## Cd16 Hg16 O31 Te1 (space group Cm)
DFT (r2SCAN) results
volume: 16.8 Å³ per atom